Simulation summary

Within PET-OMat-S+D3(BJ) (machine-learned potential), a neutral Se vacancy (site 2 of 3) in In4Se3S in P3m1 (32-atom cell, from the pure elements) is found to have a formation enthalpy of 2.3 eV.

Within RPBE, ZrPbGeSiO8 in I-4, No. 82 (remark: doubtful: it includes the strain energy of another functional's geometry) is found to have a mixing enthalpy with respect to I-4 Zr2GeSiO8 and I-4 Pb2GeSiO8 of -5.187 meV per atom.